DFT results

| crystal | case | method | remark | minimum segregation energy over all sites, relative to an interstitial site in bulk Ru (negative if bound) [eV] |
|---|---|---|---|---|
| B at the (10-12)[1-210] symmetric tilt grain boundary in hcp Ru | one solute atom per 0.69 nm² | PBEsol | the same calculation in r2SCAN missed its lab check | -1.00 |